Computed values

AgZnNbO4 (C2) (C2 order) was studied in r2SCAN, where its formation energy from the elements equals -1.9 eV/atom. orthorhombic Cd4La3 (Immm, #71) was studied in MACE-MPA-0 (machine-learned potential), where its formation energy from the elements equals -0.3 eV/atom. monoclinic K2NaS6Yb3 (C2/m, #12) was studied in PBEsol, where its formation energy from the elements equals -1.6 eV/atom. orthorhombic N3OZr4 (Cmmm, #65) was studied in r2SCAN, where its formation energy from the elements equals -2.2 eV/atom. tetragonal Al2MnTa (P4/mmm, #123) was studied in r2SCAN (remark: doubtful: it relaxed to a cell whose proportions differ from the given one's by over 8%), where its formation energy from the elements equals -0.3 eV/atom. Na2TlPO4 (I-42m) was studied in BLYP (remark: doubtful: it includes the strain energy of another functional's geometry), where its formation energy from the elements equals -2.0 eV/atom. CuSn3O4 (P4mm) was studied in rev-vdW-DF2, where its formation energy from the elements equals -1.2 eV/atom. TiNbRh6Pb4 (Cmmm) was studied in optB88-vdW (remark: doubtful: it includes the strain energy of another functional's geometry), where its formation energy from the elements equals 0.0 eV/atom.